First-principles data

When Ti3SiC2 on a Si(001) substrate is calculated with r2SCAN with HSE06 band edges (remark: this method failed a lab check: a barrier's change between two nitrides or other such compounds on Si or Ge), the n-SBH is 0.458 eV and the p-SBH is 0.661 eV. We ran r2SCAN+rVV10 with HSE06 band edges on a cubic Pt(100) contact on cubic CaS(100) (remark: this method failed a lab check: a barrier's change between two metals on one substrate) and found that its n-SBH is 1.38 eV and its p-SBH is 2.02 eV. We ran r2SCAN+rVV10 with HSE06 band edges on 1L ZrNCl on a Bi(0001) electrode (remark: this method failed a lab check: a barrier's change between two contacts, against spectra) and found that its n-SBH is 0.200 eV and its p-SBH is 2.68 eV. We ran r2SCAN+rVV10 with HSE06 band edges on the Ir(111)–rock salt-structured CaO(001) interface and found that its n-SBH is 3.29 eV. We ran r2SCAN with hybrid band edges on amorphous Hf0.6La0.4O1.54N0.17 deposited on GaN (remark: a learned potential made the glass; this method failed a lab check: barrier for electrons) and found that its conduction band offset (Hf0.6La0.4O1.54N0.17 relative to GaN) is 1.65 eV. When amorphous Zr0.9Si0.1O2 on GaN is calculated with r2SCAN with hybrid band edges (remark: a learned potential made the glass; this method failed a lab check: barrier for electrons), the conduction band offset (Zr0.9Si0.1O2 relative to GaN) is 1.38 eV. When P213 RhSi(100) on P4/nmm PrOI(001) is calculated with r2SCAN+rVV10 with HSE06 band edges (remark: this method failed a lab check: a barrier's change between two metals on one substrate; 4f levels left out), the n-SBH is 1.37 eV and the p-SBH is 2.95 eV. We ran r2SCAN+rVV10 with HSE06 band edges on the Nb(110)–ZrO2-terminated cubic perovskite-structured BaZrO3(001) interface and found that its n-SBH is 0.881 eV. When 1L antimonene on a VTe2 electrode is calculated with r2SCAN+rVV10 with HSE06 band edges (remark: this method failed a lab check: a barrier's change between two contacts, against spectra), the n-SBH is 1.24 eV and the p-SBH is 0.231 eV. We ran r2SCAN with HSE06 band edges on Na on InP(110) (remark: this method failed a lab check: a barrier's change between two contacts on one III–V crystal; this method failed a lab check: a barrier's change between two nitrides or other such compounds on Si or Ge) and found that its n-SBH is -0.0403 eV and its p-SBH is 1.38 eV. We ran r2SCAN+rVV10 with HSE06 band edges on Cmcm SrSn(010) on P-31m SrSb2O6(10-11) (remark: this method failed a lab check: a barrier's change between two metals on one substrate) and found that its n-SBH is 0.803 eV and its p-SBH is 4.05 eV. When a cubic YSe(100) contact on cubic SrO(100) is calculated with r2SCAN+rVV10 with HSE06 band edges (remark: this method failed a lab check: a barrier's change between two metals on one substrate), the n-SBH is 0.919 eV and the p-SBH is 3.86 eV. When Cmcm V2B3(010) on Pna21 ZnCl2(010) is calculated with r2SCAN+rVV10 with HSE06 band edges (remark: this method failed a lab check: a barrier's change between two metals on one substrate), the n-SBH is 1.47 eV and the p-SBH is 4.10 eV. We ran r2SCAN+rVV10 with HSE06 band edges on a cubic Ta(110) contact on cubic Ge(100), fit 3 (remark: this method failed a lab check: a barrier's change between two metals on one substrate) and found that its n-SBH is 0.579 eV and its p-SBH is 0.0923 eV. Experiment gives Ta on Ge a Schottky barrier for electrons of 0.552 eV (n-type, sputtered, no nitrogen). When Fddd TiSi2(111) on P4/nmm SnO(001) is calculated with r2SCAN+rVV10 with HSE06 band edges (remark: this method failed a lab check: a barrier's change between two metals on one substrate), the n-SBH is -0.163 eV and the p-SBH is 0.406 eV. We ran r2SCAN with HSE06 band edges on Y5Si3 on a Si(111) substrate and found that its n-SBH is 0.328 eV and its p-SBH is 0.791 eV. We ran r2SCAN+rVV10 with HSE06 band edges on a rhombohedral MoB2(10-14) contact on orthorhombic BaCu2Se2(100) (remark: this method failed a lab check: a barrier's change between two metals on one substrate) and found that its n-SBH is 1.13 eV and its p-SBH is 0.558 eV. We ran r2SCAN+rVV10 with HSE06 band edges on a cubic K(100) contact on orthorhombic Rh2O3(100) (remark: this method failed a lab check: a barrier's change between two metals on one substrate) and found that its n-SBH is 1.11 eV and its p-SBH is 1.45 eV. When 1L WSe2 on a MoSi2(110) electrode is calculated with r2SCAN+rVV10 with HSE06 band edges (remark: this method failed a lab check: a barrier's change between two contacts, against spectra), the n-SBH is 0.568 eV and the p-SBH is 1.18 eV. We ran r2SCAN+rVV10 with HSE06 band edges on a tetragonal NbP(001) contact on cubic PbTiO3(110) (remark: this method failed a lab check: a barrier's change between two metals on one substrate) and found that its n-SBH is 0.192 eV and its p-SBH is 2.51 eV. We ran r2SCAN+rVV10 with HSE06 band edges on a cubic TiN(100) contact on hexagonal InGaO3(11-20) (remark: this method failed a lab check: a barrier's change between two metals on one substrate) and found that its n-SBH is -0.0672 eV and its p-SBH is 3.36 eV. We ran r2SCAN with HSE06 band edges on Y3Si5 on a GaSb(001) substrate (remark: this method failed a lab check: a barrier's change between two contacts on one III–V crystal; this method failed a lab check: a barrier's change between two nitrides or other such compounds on Si or Ge) and found that its n-SBH is 0.280 eV and its p-SBH is 0.257 eV. When a rhombohedral PdCoO2(0001) contact on orthorhombic PbBi2S4(001), fit 2 is calculated with r2SCAN+rVV10 with HSE06 band edges (remark: this method failed a lab check: a barrier's change between two metals on one substrate), the n-SBH is -0.296 eV and the p-SBH is 1.58 eV. We ran r2SCAN+rVV10 with HSE06 band edges on a cubic PdCu3(100) contact on rhombohedral NaYS2(10-14) (remark: this method failed a lab check: a barrier's change between two metals on one substrate) and found that its n-SBH is 0.827 eV and its p-SBH is 2.35 eV. We ran r2SCAN+rVV10 with HSE06 band edges on a hexagonal VB2(10-12) contact on cubic CdTe(110) (remark: this method failed a lab check: a barrier's change between two metals on one substrate) and found that its n-SBH is 0.0625 eV and its p-SBH is 1.23 eV. We ran r2SCAN+rVV10 with HSE06 band edges on a hexagonal NbGe2(10-11) contact on orthorhombic TlI(010) (remark: this method failed a lab check: a barrier's change between two metals on one substrate) and found that its n-SBH is 0.948 eV and its p-SBH is 1.30 eV. We ran r2SCAN+rVV10 with HSE06 band edges on a cubic ZrN(100) contact on HfO2(100) (Pca21) (remark: this method failed a lab check: a barrier's change between two metals on one substrate) and found that its n-SBH is 1.19 eV and its p-SBH is 4.86 eV. We ran r2SCAN+rVV10 with HSE06 band edges on a cubic Nb(110) contact on rhombohedral NaLuS2(10-14) (remark: this method failed a lab check: a barrier's change between two metals on one substrate) and found that its n-SBH is 0.424 eV and its p-SBH is 2.82 eV. When a hexagonal Ti3Al(0001) contact on tetragonal Ba2SnO4(001) is calculated with r2SCAN+rVV10 with HSE06 band edges (remark: this method failed a lab check: a barrier's change between two metals on one substrate), the n-SBH is 0.995 eV and the p-SBH is 3.43 eV. We ran r2SCAN+rVV10 with HSE06 band edges on a cubic Ag(100) contact on cubic CsAu(110), fit 2 (remark: this method failed a lab check: a barrier's change between two metals on one substrate) and found that its n-SBH is -0.0627 eV and its p-SBH is 1.13 eV. We ran r2SCAN+rVV10 with HSE06 band edges on Sb(0001) on MgF2(110) (rutile structure) and found that its n-SBH is 2.83 eV. When Ni on InAs(110) is calculated with r2SCAN with HSE06 band edges (remark: this method failed a lab check: a barrier's change between two contacts on one III–V crystal; this method failed a lab check: a barrier's change between two nitrides or other such compounds on Si or Ge), the n-SBH is -0.466 eV and the p-SBH is 0.715 eV.